Simulation summary

Task: estimate the HSE06 result for the (010) surface of Y6SbTe3S2 (C2/m) (12.3 Å film) (remark: doubtful: it includes the strain energy of another functional's geometry).
Answer: surface energy σ 0.93 J/m2

Q: What does r2SCAN+rVV10 give for B4 Ru1 U1(010) surface (Cmmm) (4.7 Å film)?
A: The surface energy σ is 3.24 J/m2.

Q: What does HSEsol give for Cu3 Mg1 Ni2(0001) surface (R-3m) (12.5 Å film) (remark: doubtful: it includes the strain energy of another functional's geometry)?
A: The surface energy σ is 1.27 J/m2.

Q: What does HSE06 give for Ag2 Pt1 Y1(100) surface (I4/mmm) (4.0 Å film) (remark: doubtful: it includes the strain energy of another functional's geometry)?
A: The surface energy σ is 1.25 J/m2.

Q: What does r2SCAN+rVV10 give for the (110) surface of CoAg2Al2 (I4mm) (14.6 Å film) (remark: doubtful: it includes the strain energy of another functional's geometry)?
A: The surface energy σ is 1.47 J/m2.

Task: estimate the MACE-MPA-0 (machine-learned potential) result for Co1 Ni1 Si2(001) surface (P21) (4.4 Å film).
Answer: surface energy σ 1.38 J/m2

Task: estimate the PET-MAD-S 1.6 (machine-learned potential) result for Au2 Ge2 Mg1 Sr1(11-20) surface (P-3m1) (6.6 Å film).
Answer: surface energy σ 0.82 J/m2

Task: estimate the HSE06 result for ordered In0.75Al0.25P(11-20) surface (R-3m) (9.5 Å film) (remark: doubtful: it includes the strain energy of another functional's geometry).
Answer: surface energy σ 0.52 J/m2